First-principles data

ferroelectric orthorhombic HfO2, La replacing Hf complexed with H in an interstitial position, charge -1, spin 1/2, about C1 symmetry, nucleus: H with 1 O at 1.61 Å, 2 Hf at 2.21 to 2.48 Å and 1 La at 2.34 Å, part of the defect and with the most spin
functional: HSE06
remark: this charge is never the stable one; the electron may be partly the host's own
smallest-magnitude principal value of the ¹H hyperfine tensor: 866 MHz
middle principal ¹H HFC value by magnitude: 875 MHz
¹H HFC Azz (principal value of largest magnitude): 887 MHz

beta-Ga2O3 (C2/m), Li on Ga's site next to interstitial H, charge 0, spin 1/2, on the Ga site with 4 O at a mean 1.84 Å, about C1 symmetry, nucleus: H with 1 O at 0.97 Å, part of the defect, 3.36 Å from the atom with the most spin
functional: HSE06
smallest-magnitude principal value of the ¹H hyperfine tensor: -1.61 MHz
middle principal ¹H HFC value by magnitude: -2.37 MHz
¹H HFC Azz (principal value of largest magnitude): 3.11 MHz